DFT results

1. niobium at the coincidence-lattice interface of molybdenum (110) with the (0001) face of β-phase Si3N4, one solute atom per 1.05 nm², with Si3N4 strained 3.6% and 1.5% to fit a 15:2 surface-cell match at 19.5° rotation: DFT (PBEsol) (remark: the same calculation in r2SCAN missed its lab check; an idealized interface, with no sites tried inside the Si3N4) ΔW_sep per solute atom (Rice-Wang), solute on the Mo fracture surface, negative for embrittlement 0.40 eV
2. H at the coincidence interface of Mo(110) with N-terminated TiN(111), one solute atom per 0.98 nm², matched at 14:13 surface cells, rotated by 0.8°, TiN strained by 0.2% and -2.7%: RPBE (remark: the same calculation in r2SCAN missed its lab check; an idealized interface, with no sites tried inside the TiN; the fracture surfaces are metastable) ΔW_sep per solute atom (Rice-Wang), solute on the Mo fracture surface, negative for embrittlement -0.78 eV
3. In solute at a Σ17 [001](410) symmetric tilt GB in fcc Cu, one impurity atom per 0.79 nm²: DFT (PBEsol) (remark: only its sign in r2SCAN was checked against measurements) Rice-Wang ΔW_sep per solute, no solute migration to a better surface site after cleavage (< 0 embrittling) -0.06 eV
4. H at the Σ5 (210)[001] symmetric tilt grain boundary in bcc Mo, one solute atom per 0.89 nm²: DFT (r2SCAN) (remark: only its sign was checked against measurements) Δ(2γ_int) per solute atom in the Rice-Wang model, solute at its most stable site on either fracture surface (negative = embrittling) -0.72 eV, change in work of separation per area, solute in the most favourable surface site on either side of the fracture -0.13 J/m2
5. Cu dopant at the coincidence-matched Ru(0001)–Ti(0001) heterointerface, solute coverage 1 atom per 1.01 nm², 16:13 coincidence cell, 13.9° rotation, Ti strained 2.2% and 2.2%: DFT (r2SCAN) (remark: this method missed its lab check; an idealized interface, with no sites tried inside the Ti; the conductor would break within itself first) ΔW_sep per solute atom (Rice-Wang), solute on the Ti fracture surface, negative for embrittlement 0.03 eV, change in work of separation per unit area (solute on the Ti fracture surface) 0.00 J/m2
6. Si at the coincidence interface of Mo(110) with N-terminated wurtzite AlN(000-1), one solute atom per 0.84 nm², matched at 6:5 surface cells, rotated by 19.5°, AlN strained by 1.4% and -0.6%: DFT (r2SCAN) (remark: this method missed its lab check; an idealized interface, with no sites tried inside the AlN; includes a transfer of charge that parted faces wouldn't have) Rice-Wang embrittlement energy per solute atom, signed negative for embrittlers and positive for cohesion enhancers, solute ending up on the AlN fracture surface -2.78 eV, change in work of separation per unit area, solute on the AlN fracture surface -0.53 J/m2
7. oxygen at the Σ5 (210)[001] symmetric tilt grain boundary in bcc tungsten, one impurity atom per 0.90 nm²: DFT (r2SCAN) (remark: only its sign was checked against measurements) Rice-Wang ΔW_sep per solute, no solute migration to a better surface site after cleavage (< 0 embrittling) -2.05 eV, work of separation with solute minus that without, per area (solute not moved to another surface site after cleavage) -0.37 J/m2
8. P at the coincidence heterointerface of Cu(111) on Si-terminated 3C-SiC(111), one solute atom per 0.72 nm², with SiC strained -1.4% and -1.4% to fit a 13:9 surface-cell match at 13.9° rotation: RPBE (remark: the same calculation in r2SCAN missed its lab check; an idealized interface, with no sites tried inside the SiC; the conductor would break within itself first; includes a transfer of charge that parted faces wouldn't have) Rice-Wang embrittlement energy per solute atom, signed negative for embrittlers and positive for cohesion enhancers, solute ending up on the SiC fracture surface -1.58 eV
9. Cl substituting for Al at the coincidence interface of NiAl(110) with bcc Ta(110), one solute atom per 0.70 nm², matched at 2:3 surface cells, rotated by 0°, Ta strained by 0.1% and 0.1%: DFT (PBEsol) (remark: the same calculation in r2SCAN missed its lab check; an idealized interface, with no sites tried inside the Ta; the conductor would break within itself first) ΔW_sep per solute atom (Rice-Wang), solute on the Ta fracture surface, negative for embrittlement -2.82 eV
10. S at the coincidence interface of Ir(111) with Si-terminated 3C-SiC(111), one solute atom per 0.77 nm², matched at 4:3 surface cells, rotated by 30°, SiC strained by 1.9% and 1.9%: DFT (PBEsol) (remark: the same calculation in r2SCAN missed its lab check; an idealized interface, with no sites tried inside the SiC; the conductor would break within itself first; includes a transfer of charge that parted faces wouldn't have) Rice-Wang embrittlement energy per solute atom, signed negative for embrittlers and positive for cohesion enhancers, solute ending up on the SiC fracture surface -4.00 eV
11. Mg at the coincidence interface of Cu(111) with Ti(0001), one solute atom per 0.66 nm², matched at 4:3 surface cells, rotated by 30°, Ti strained by -0.6% and -0.6%: RPBE (remark: the same calculation in r2SCAN missed its lab check; an idealized interface, with no sites tried inside the Ti; the conductor would break within itself first) ΔW_sep per solute atom (Rice-Wang), solute on the Ti fracture surface, negative for embrittlement -0.06 eV
12. B at the coincidence interface of Rh(111) with β-Si3N4(0001), one solute atom per 1.56 nm², matched at 25:3 surface cells, rotated by 30°, Si3N4 strained by 2% and 2%: DFT (r2SCAN) (remark: this method missed its lab check; an idealized interface, with no sites tried inside the Si3N4; the host has moments that may be an artifact; may not be fully relaxed; includes a transfer of charge that parted faces wouldn't have) Rice-Wang embrittlement energy per solute atom, signed negative for embrittlers and positive for cohesion enhancers, solute ending up on the Si3N4 fracture surface 0.88 eV, change in work of separation per unit area, solute on the Si3N4 fracture surface 0.09 J/m2
13. grain-boundary N in fcc Ir, S11 (113)[1-10] symmetric tilt boundary, one impurity atom per 0.86 nm²: DFT (r2SCAN) (remark: only its sign was checked against measurements) Rice-Wang ΔW_sep per solute, no solute migration to a better surface site after cleavage (< 0 embrittling) -2.88 eV, work of separation with solute minus that without, per area (solute not moved to another surface site after cleavage) -0.54 J/m2
14. phosphorus at the coherent Rh(111)//Ru(0001) interphase boundary, solute coverage 1 atom per 0.75 nm², 1:1 coincidence cell, 0° rotation, Ru strained -0.6% and -0.6%: DFT (r2SCAN) (remark: this method missed its lab check; an idealized interface, with no sites tried inside the Ru; the host has moments that may be an artifact; the conductor would break within itself first) ΔW_sep per solute atom (Rice-Wang), solute on the Ru fracture surface, negative for embrittlement -1.79 eV, change in work of separation per unit area (solute on the Ru fracture surface) -0.38 J/m2
15. Ru substitution for Si at the Σ11 (113)[1-10] symmetric tilt GB in fluorite CoSi2, one impurity atom per 0.94 nm²: RPBE (remark: not checked against measurements; the fracture surfaces are metastable) Rice-Wang ΔW_sep per solute, no solute migration to a better surface site after cleavage (< 0 embrittling) 0.72 eV
16. Co at the coincidence interface of Rh(111) with Ta-terminated WC-type TaN(0001), one solute atom per 1.00 nm², matched at 16:13 surface cells, rotated by 13.9°, TaN strained by 1.5% and 1.5%: DFT (PBEsol) (remark: the same calculation in r2SCAN missed its lab check; an idealized interface, with no sites tried inside the TaN; the conductor would break within itself first) Rice-Wang embrittlement energy per solute atom, signed negative for embrittlers and positive for cohesion enhancers, solute ending up on the TaN fracture surface 0.14 eV
17. Sb substituting for Si at the (211) twin boundary in C11b WSi2, one impurity atom per 0.85 nm²: DFT (r2SCAN) (remark: not checked against measurements) Rice-Wang ΔW_sep per solute, no solute migration to a better surface site after cleavage (< 0 embrittling) -1.41 eV, work of separation with solute minus that without, per area (solute not moved to another surface site after cleavage) -0.26 J/m2, E_seg^FS (substitutional in bulk WSi2 → as-cleaved surface site, negative = bound) -2.65 eV
18. S_Si at the (103)[010] symmetric tilt grain boundary in C11b MoSi2, one impurity atom per 0.99 nm²: DFT (PBEsol) (remark: not checked against measurements) Δ(2γ_int) per solute atom in the Rice-Wang model, solute at its most stable site on either fracture surface (negative = embrittling) -2.02 eV
19. C at the coincidence interface of Mo(110) with Ru(0001), one solute atom per 1.05 nm², matched at 15:16 surface cells, rotated by 24.7°, Ru strained by 3% and 0.9%: DFT (r2SCAN) (remark: this method missed its lab check; an idealized interface, with no sites tried inside the Ru) ΔW_sep per solute atom (Rice-Wang), solute on the Mo fracture surface, negative for embrittlement -0.45 eV, change in work of separation per unit area (solute on the Mo fracture surface) -0.07 J/m2
20. Ag_Sc at the Σ5 (210)[001] STGB in L1₂ Al3Sc, one impurity atom per 1.12 nm²: RPBE (remark: not checked against measurements) Rice-Wang ΔW_sep per solute, no solute migration to a better surface site after cleavage (< 0 embrittling) -0.15 eV
21. B at the coincidence interface of Ir(111) with Ti-terminated TiN(111), one solute atom per 1.02 nm², matched at 16:13 surface cells, rotated by 13.9°, TiN strained by 0.8% and 0.8%: DFT (PBEsol) (remark: the same calculation in r2SCAN missed its lab check; an idealized interface, with no sites tried inside the TiN; the conductor would break within itself first) ΔW_sep per solute atom (Rice-Wang), solute on the Ir fracture surface, negative for embrittlement -0.38 eV
22. niobium at the coincidence-lattice interface of copper (111) with the (0001) face of β-phase Si3N4, one solute atom per 0.50 nm², with Si3N4 strained -0.3% and -0.3% to fit a 9:1 surface-cell match at 0° rotation: DFT (PBEsol) (remark: the same calculation in r2SCAN missed its lab check; an idealized interface, with no sites tried inside the Si3N4; the conductor would break within itself first; the fracture surfaces are metastable; includes a transfer of charge that parted faces wouldn't have) Rice-Wang embrittlement energy per solute atom, signed negative for embrittlers and positive for cohesion enhancers, solute ending up on the Si3N4 fracture surface -0.80 eV
23. interstitial N segregated to the IrAl(110)/WC-structured TaN(0001) interface with Ta termination of the TaN, one solute atom per 1.14 nm², with TaN strained -0.4% and -4.2% to fit a 9:16 surface-cell match at 5.9° rotation: RPBE (remark: the same calculation in r2SCAN missed its lab check; an idealized interface, with no sites tried inside the TaN; the conductor would break within itself first) Rice-Wang embrittlement energy per solute atom, signed negative for embrittlers and positive for cohesion enhancers, solute ending up on the TaN fracture surface -2.20 eV
24. cobalt at the (10-13)[1-210] symmetric tilt grain boundary in hcp ruthenium, one impurity atom per 0.67 nm²: DFT (r2SCAN) (remark: only its sign was checked against measurements; the host has moments that may be an artifact) Rice-Wang ΔW_sep per solute, no solute migration to a better surface site after cleavage (< 0 embrittling) -0.37 eV, work of separation with solute minus that without, per area (solute not moved to another surface site after cleavage) -0.09 J/m2